DFT results

Task: estimate the DFT (PBEsol) result for Pd_4 adsorbed on pristine rutile TiO2(110) (most stable structure located, not reacted with the substrate) (remark: the same calculation in r2SCAN+rVV10 missed its lab check; depends on the slab's thickness).
Answer: cluster binding energy per atom vs. separated adatoms on the surface (positive = bound) 0.95 eV, detachment energy of one atom to an isolated adatom 1.73 eV, energy per atom above the bulk-metal reference 1.64 eV, cluster binding energy per atom with respect to atoms in vacuum (> 0 if bound) 2.81 eV and reaction energy for dissociation into adsorbed fragments of 2 and 2 atoms 2.09 eV

Q: What does DFT (PBEsol) give for Sn_6 adsorbed on the (2×1) O/W(110) surface with 0.50 ML O in triply coordinated sites (most stable structure located, not reacted with the substrate) (remark: the same calculation in r2SCAN+rVV10 missed its lab check; the flat form isn't level)?
A: The cluster binding energy per atom vs. separated adatoms on the surface (positive = bound) is -0.03 eV, the detachment energy of one atom to an isolated adatom is 0.06 eV and the reaction energy for dissociation into adsorbed fragments of 3 and 3 atoms is -0.22 eV.

Task: estimate the rev-vdW-DF2 result for a 3-atom W cluster on Si(100)-(2×1), with one OH and one H on each dimer, and every OH on the same side of the row (lowest form found, including any reaction with the surface) (remark: the same calculation in r2SCAN+rVV10 missed its lab check; may include a change of the surface itself; an atom lies within the surface; includes the cost of raising sunken adatoms to the surface; it reacts with the surface, and a lower structure may well be missing).
Answer: cluster binding energy per atom vs. separated adatoms on the surface (positive = bound) 0.56 eV

Q: What does r²SCAN+rVV10 give for the Bi_3 cluster on the clean wurtzite ZnO(10-10) surface (most stable structure located, not reacted with the substrate) (remark: this method missed its lab check)?
A: The cluster binding energy per atom vs. separated adatoms on the surface (positive = bound) is 0.75 eV, the detachment energy of one atom to an isolated adatom is 0.95 eV and the cluster binding energy per atom with respect to atoms in vacuum (> 0 if bound) is 2.31 eV.

Task: estimate the DFT (PBEsol) result for Ru_3 adsorbed on the (2×1) O/Mo(110) surface with 0.50 ML O in triply coordinated sites (putative global minimum, including any reaction with the surface) (remark: the same calculation in r2SCAN+rVV10 missed its lab check; may include a change of the surface itself; it reacts with the surface, and a lower structure may well be missing).
Answer: cluster binding energy per atom vs. separated adatoms on the surface (positive = bound) 0.31 eV

Q: What does DFT (PBEsol) give for Cu_3 cluster on the hydroxylated (-111) surface of monoclinic HfO2 with 2.3 nm⁻² terminal OH and 2.3 nm⁻² bridging OH (most stable structure located, not reacted with the substrate) (remark: the same calculation in r2SCAN+rVV10 missed its lab check)?
A: The cluster binding energy per atom vs. separated adatoms on the surface (positive = bound) is 0.98 eV and the detachment energy of one atom to an isolated adatom is 0.90 eV.

Task: estimate the DFT (PBEsol) result for a 5-atom Sn cluster on Ir(111) (lowest form found, unreacted with the surface) (remark: the same calculation in r2SCAN+rVV10 missed its lab check).
Answer: cluster binding energy per atom vs. separated adatoms on the surface (positive = bound) 0.04 eV, detachment energy of one atom to an isolated adatom 0.04 eV and reaction energy for dissociation into adsorbed fragments of 3 and 2 atoms -0.05 eV

Task: estimate the rev-vdW-DF2 result for the Fe_5 cluster on α-cristobalite SiO2(101) (2.4 OSiMe3/nm², 2.4 OH/nm²) (most stable structure located, not reacted with the substrate) (remark: the same calculation in r2SCAN+rVV10 missed its lab check; may include a change of the surface itself; an atom lies within the surface; includes the cost of raising sunken adatoms to the surface; rests on an intact structure that is metastable against reacting with the surface).
Answer: cluster binding energy per atom vs. separated adatoms on the surface (positive = bound) 2.09 eV and detachment energy of one atom to an isolated adatom 2.79 eV

Task: estimate the DFT (PBEsol) result for a 5-atom In cluster on bare TaC(100) (lowest form found, unreacted with the surface) (remark: the same calculation in r2SCAN+rVV10 missed its lab check).
Answer: cluster binding energy per atom vs. separated adatoms on the surface (positive = bound) 0.34 eV, detachment energy of one atom to an isolated adatom 0.24 eV, cluster binding energy per atom with respect to atoms in vacuum (> 0 if bound) 2.83 eV and reaction energy for dissociation into adsorbed fragments of 3 and 2 atoms 0.33 eV

Task: estimate the DFT (PBEsol) result for a 2-atom Nb cluster on monolayer 1T-SnS2 (lowest form found, including any reaction with the surface) (remark: the same calculation in r2SCAN+rVV10 missed its lab check; it reacts with the surface, and a lower structure may well be missing).
Answer: cluster binding energy per atom vs. separated adatoms on the surface (positive = bound) 0.69 eV and energy per atom above the bulk-metal reference 0.16 eV

Q: What does HSE06+D3(BJ)//r²SCAN+rVV10 give for a 6-atom Sb cluster on bare GaAs(110) (lowest form found, unreacted with the surface) (remark: the same calculation in r2SCAN+rVV10 missed its lab check)?
A: The cluster binding energy per atom vs. separated adatoms on the surface (positive = bound) is 1.02 eV, the cluster binding energy per atom with respect to atoms in vacuum (> 0 if bound) is 3.10 eV and the reaction energy for dissociation into adsorbed fragments of 4 and 2 atoms is 1.36 eV.

Q: What does RPBE give for the clean W-terminated WC(0001) surface with an adsorbed Sb_2 cluster (most stable structure located, not reacted with the substrate) (remark: the same calculation in r2SCAN+rVV10 missed its lab check)?
A: The cluster binding energy per atom vs. separated adatoms on the surface (positive = bound) is -0.03 eV, the detachment energy of one atom to an isolated adatom is -0.05 eV and the cluster binding energy per atom with respect to atoms in vacuum (> 0 if bound) is 3.82 eV.

Q: What does DFT (PBEsol) give for Bi_5 cluster on uncovered β-Si3N4(0001) (most stable structure located, not reacted with the substrate) (remark: the same calculation in r2SCAN+rVV10 missed its lab check; the surface is metastable, as it has a lower form)?
A: The cluster binding energy per atom vs. separated adatoms on the surface (positive = bound) is 0.68 eV, the detachment energy of one atom to an isolated adatom is 0.12 eV, the cluster binding energy per atom with respect to atoms in vacuum (> 0 if bound) is 3.76 eV and the reaction energy for dissociation into adsorbed fragments of 3 and 2 atoms is -0.16 eV.

Task: estimate the RPBE result for a 2-atom Mn cluster on the bare RuO2(110) surface (most stable structure located, not reacted with the substrate) (remark: the same calculation in r2SCAN+rVV10 missed its lab check; the slab's magnetism may be an artefact).
Answer: cluster binding energy per atom vs. separated adatoms on the surface (positive = bound) -0.17 eV, detachment energy of one atom to an isolated adatom -0.34 eV and cluster binding energy per atom with respect to atoms in vacuum (> 0 if bound) 2.98 eV

Q: What does r²SCAN+rVV10 give for a 4-atom rhodium nucleus on the clean monoclinic WO3(001) surface (most stable structure located, not reacted with the substrate) (remark: this method missed its lab check)?
A: The cluster binding energy per atom vs. separated adatoms on the surface (positive = bound) is 0.18 eV, the energy per atom above the bulk-metal reference is 2.12 eV, the cluster binding energy per atom with respect to atoms in vacuum (> 0 if bound) is 3.66 eV and the reaction energy for dissociation into adsorbed fragments of 2 and 2 atoms is 1.38 eV.

Q: What does RPBE give for adsorbed Mn cluster of size n = 5 on Cu(100) (most stable structure located, not reacted with the substrate) (remark: the same calculation in r2SCAN+rVV10 missed its lab check)?
A: The cluster binding energy per atom vs. separated adatoms on the surface (positive = bound) is 0.37 eV, the detachment energy of one atom to an isolated adatom is 0.44 eV, the cluster binding energy per atom with respect to atoms in vacuum (> 0 if bound) is 2.52 eV and the reaction energy for dissociation into adsorbed fragments of 3 and 2 atoms is 0.69 eV.